Compound	Symmetry	Case	Method	Remark	Isotropic ²⁷Al hyperfine coupling a [MHz]	Axial ²⁷Al hyperfine coupling b (A∥ = a + 2b) [MHz]
α-Al2O3	R-3c	Ca on Al's site, charge 0, spin 1/2, about C1 symmetry, nucleus: Al with 6 O at 1.80 to 2.15 Å, 1.86 Å from the atom with the most spin	DD-PBE0 on HSE06 geometries	the isotropic part lacks core polarization	-26.9	0.63
wurtzite AlN	P63mc	Mg on Al's site next to a vacancy of N, charge +1, spin 1/2, about Cs symmetry, nucleus: Al with 4 N at 1.84 to 1.90 Å, 3.16 Å from the atom with the most spin	r2SCAN on HSE06 geometries	the isotropic part lacks core polarization	6.87	0.29